According to GGA-PBEsol, the (0001) surface of Mn3Sn (P63/mmc) (6.4 Å film) has a work function of 4.54 eV.